Simulation summary

Pb3O4 [Pbam], (100) surface, 6.8 Å film by DFT-r2SCAN -> ionization energy 6.42 eV
BaVSn2F8 [P-1], (010) surface, 11.0 Å film by vdW-DF2 -> ionization energy 2.89 eV
AlCoCl6 [C2], 2D sheet, 3L by r2SCAN+rVV10 -> ionization energy 7.47 eV
ZnCd2SeTe2 (100) [Cmc2_1], t_film = 13.2 Å by r2SCAN+D3(BJ)-ATM -> ionization energy 5.66 eV
InSb5Se4Te5, 2D sheet by DFT-r2SCAN (remark: doubtful) -> ionization energy 5.15 eV
Cd5STe4 [Cm], (010) surface, 4.5 Å film by N12 -> ionization energy 5.28 eV
Mo2WSe4Te2 [Cm], 2D sheet, 2L by N12-SX (remark: doubtful) -> ionization energy 5.59 eV
In2Ga3P4As [Imm2], (100) surface, 6.0 Å film by DFT-PBEsol -> ionization energy 5.10 eV
lithium azide (LiN3) [R-3m], (11-20) surface plane, t_film = 4.9 Å by DFT-PBEsol -> ionization energy 5.84 eV
ScCuOS [P4/nmm], (101) surface, 13.2 Å film by DFT (LDA) -> ionization energy 4.75 eV
silicon monotelluride (SiTe) [P-3m1], 2D sheet, 1L by HSE03+SOC -> ionization energy 3.83 eV
La3AgO6 [P2/m], (110) surface, 6.4 Å film by HSEsol -> ionization energy 6.34 eV